DFT results

crystal & functional & remark & surface reaction energy ΔE, each adsorbate in its own cell [eV] \\
\hline
H loss from BH2N(C(CH3)(NCH3))(CH3)* to give BHN(C(CH3)(NCH3))(CH3)* + H* on the Cu(111) facet & optB88-vdW//rev-vdW-DF2 & not checked against measurements & 0.48 \\